DFT results

rev-vdW-DF2 gives TaAsCl in R3m, rhombohedral a density of states within about 0.2 eV of the Fermi energy of 0.547 states/eV per atom and an average Fermi velocity of 3.594 10⁵ m/s. DFT-r2SCAN gives the CoCu5 (001) surface in P2/m, monoclinic (t_film = 6.2 Å) a work function Φ of 4.76 eV.